H-terminated Si(110) with an additional 6.4 H per nm², recoil ejection of H from the surface, kick along the outward normal to the H atom, which has 1 H-Si bond to the surface and is outermost, 1.25 nm² cell at 0 K by RPBE on r²SCAN geometries (remark: the same calculation in r2SCAN missed its lab check on differences between elements' cohesive energies) → single-point removal energy of neutral H with no geometry optimization 3.70 eV
fluorinated alpha-Al2O3 (0001) bearing 5.1 on-top F/nm² and 5.1 bridge-bonded F/nm², recoil ejection of Al from the surface, kick along the outward normal to the Al atom, which has 5 Al-O and 1 Al-F bonds to the surface and lies 3.24 Å below the highest atom, 1.37 nm² cell at 0 K by r²SCAN (remark: not checked against measurements) → single-point removal energy of neutral Al with no geometry optimization 16.67 eV
m-HfO2(-111) bearing 2.3 nm⁻² terminal and 2.3 nm⁻² bridging OH, then dosed with 6.1 nm⁻² HF, recoil ejection of H2O from the surface, kick along the outward normal to the group H2O as a whole, which has no covalent bonds to the surface and whose O is outermost, 1.31 nm² cell at 0 K by HSE06 on r²SCAN geometries (remark: not checked against measurements) → E_removal (neutral H2O to infinite separation, unrelaxed) 0.83 eV
Cl-covered Si0.5Ge0.5(100)(2×1) (two Cl per dimer, one on each atom), recoil ejection of SiCl from the surface, kick 25° from the outward normal at a random open azimuth to the group SiCl as a whole, which has 3 Si-Ge bonds to the surface and whose Si lies 2.03 Å below the highest atom, 1.22 nm² cell at 0 K by r²SCAN+rVV10 on r²SCAN geometries (remark: not checked against measurements) → E_removal (neutral SiCl to infinite separation, unrelaxed) 5.88 eV